Formula  Space group  Case  Method  Remark  Specific surface energy [J/m2]
(10-14)-oriented gamma-Ba4Ta2O9 surface  P6_3/m  -  r2SCAN meta-GGA  -  0.74
(001)-oriented L-Mg2NF surface  -  -  r2SCAN meta-GGA  -  0.98
(105)-oriented YFe2Si2 surface  I4/mmm  -  r2SCAN meta-GGA  -  1.83
(111)-oriented La3AsN2 surface  Pmmn  -  r2SCAN meta-GGA  -  0.84
(211)-oriented cubic perovskite SrFeO3 surface  -  -  r2SCAN meta-GGA  -  1.12
(12-32)-oriented Cs4CaI6 surface  R-3c  -  r2SCAN+rVV10  -  0.22
RuGa15Bi8P8  P1  (22-1) surface  r2SCAN meta-GGA  -  0.59
(114)-oriented LiGa3As2Te2 surface  P-4m2  -  r2SCAN meta-GGA  -  0.47
(120)-oriented PdAl3 surface  P2_1/m  -  r2SCAN meta-GGA  -  1.04
(001)-oriented Sm3Si6N11 surface  P4bm  -  r2SCAN meta-GGA  may be polar  2.25
(221)-oriented Cu16Zn8SnGe7S32 surface  P-42m  -  r2SCAN meta-GGA  may be polar  0.61
(100)-oriented Sr16Co7InNb8O48 surface  Fm-3m  nonmagnetic calculation  r2SCAN+U  -  1.28
(100)-oriented ScCo3C surface  Pm-3m  -  r2SCAN+rVV10  -  2.51
(01-11)-oriented SnTe5 surface  P-3m1  -  r2SCAN+rVV10  -  0.38
Ba2Y2O5  C2/m  (001) surface  r2SCAN meta-GGA  -  0.67
(0001)-oriented VCr3Ga2C2 surface  P3m1  nonmagnetic calculation  r2SCAN meta-GGA  -  2.49